First-principles data

Formula	Theory	Remark	Optical dielectric constant	ε(0)
non-crystalline Ge0.11Si0.1As0.17Se0.62	r2SCAN+rVV10	a learned potential made the glass	5.90	7.70
non-crystalline Si0.92Sr0.08O1.92	r2SCAN+rVV10	a learned potential made the glass	2.22	4.55